Computed values

Sn5Au3Ni3La3Sb (P2), far configuration by PET-OMat-S (machine-learned potential) → pair interaction energy E_int (negative values indicate attraction) 0.007 eV